First-principles data

- Ge7O16Ti (Cmmm): hybrid DFT (HSE06) calculated electronic band gap 3.32 eV
- CaMnS4Si (I-4): DFT (r2SCAN) calculated electronic band gap 1.81 eV